Within r2SCAN+rVV10, a free-standing (101) slab of polar orthorhombic (Pca21) Hf0.5Zr0.5O2 with 8 cation layers (c as the polar axis, Hf layers alternating with Zr layers, each surface carrying 3 adsorbed HCl per 37 Å²) (remark: not checked against measurements; it may have no barrier to the lower form; only metastable) is found to have a mean bond length of Cl bound to 1 cation (at the polarization's negative face) of 2.47 Å, a mean Bader charge of Cl bound to 1 cation (at the polarization's negative face) of -0.66 e, an average bond length of 2-fold coordinated Cl at the negative polar surface of 2.59 angstrom, an avg. Cl Bader charge (bound to 2 cations, negative polar face) of -0.67 e, an average bond length of 3-fold coordinated O at the negative polar surface of 2.10 angstrom and an avg. O Bader charge (bound to 3 cations, negative polar face) of -1.30 e.